Computed values

TASK gives interstitial H near the SiO2/4H-SiC interfaces on both polar faces (3.1 Å into a-SiO2 from interface 2 (C-face 4H-SiC(000-1)/SiO2), coordinated by 1 O in charge state +1, by 1 O in charge state -1) (remark: one site in one model; one charge is only metastable; its rebonding leaves an atom further out short of a bond; the H stays a proton, with its electrons on the stack's own atoms; the same calculation in HSE06 missed its lab check) a transition level above valence band of 4H-SiC (+1/0) of -0.06 eV.